DFT results

* CoFe$_3$ (R$\bar{3}$m, rhombohedral): r²SCAN E$_f$ -0.10 eV atom⁻¹
* As$_2$GeHf (P4/nmm, tetragonal): r2SCAN+rVV10 cell volume per atom 18.6 Å^3/atom
* Al$_2$BeMnO$_6$ (Pnma, orthorhombic): a learned potential, quasi-harmonic to first order, on a structure that the potential relaxed and DFT didn't average linear thermal expansion coefficient at 300 K (machine-learning potential) 5.3 ppm/°C, mean linear thermal expansion coefficient from 300 to 1000 K predicted by a machine-learning potential 7.5 ppm/°C, mean Grüneisen constant at 300 K using a machine-learned force field 1.21, thermal pressure coefficient αK_T at 300 K (MLIP) 3.69 MPa/K, axial thermal expansivity along a at T = 300 K using a machine-learned force field 5.3 ppm/°C, MLIP-predicted axial thermal expansion coefficient α$_b$ at 300 K 4.8 ppm/°C
* calcite-type BO$_3$V, double counting: following, bands: pbesol, kelvin: 600: PBEsol+DMFT at 600 K with no U on the anions, paramagnetic energy gap from paramagnetic DMFT 0.8 eV, largest long-time local moment (z component, paramagnetic DMFT) 1.98 Bohr magnetons, largest equal-time local moment along one axis in DMFT 2.21 Bohr magnetons